Computed values

elemental silicon-I, nearest-neighbor Na_i–Au_Si pair, charge +1, spin 1/2, about Cs symmetry, nucleus: Si with 4 Si at 2.35 to 2.47 Å and 1 Na at 2.77 Å, 4.46 Å from the atom with the most spin, mean of 2 alike
functional: PBEsol on HSE06 geometries
remark: the ground state is unsure
site spin magnetisation (Voronoi-cell integration): 0.016 electrons

monoclinic hafnium dioxide [P21/c], nearest-neighbor Si_Hf–Sc_Hf pair, charge 0, spin 1/2, about C1 symmetry, nucleus: Si with 5 O at 1.67 to 1.84 Å, part of the defect, 1.73 Å from the atom with the most spin
functional: PBEsol on HSE06 geometries
remark: a lower, rearranged state exists
site spin magnetisation (Voronoi-cell integration): -0.002 electrons

θ-Al2O3 [C2/m], Hf on Al's site, charge 0, spin 1/2, on the Al site with 6 O at a mean 1.93 Å, about Cs symmetry, nucleus: Al with 6 O at 1.84 to 2.00 Å, 4.39 Å from the atom with the most spin
functional: r2SCAN on HSE06 geometries
site spin magnetisation (Voronoi-cell integration): 0.008 electrons

HfSiO4 [I41/amd], Sn on Hf's site, charge +1, spin 1/2, about C1 symmetry, nucleus: Hf with 8 O at 2.05 to 2.28 Å, 2.12 Å from the atom with the most spin
functional: r2SCAN on HSE06 geometries
site spin magnetisation (Voronoi-cell integration): -0.011 electrons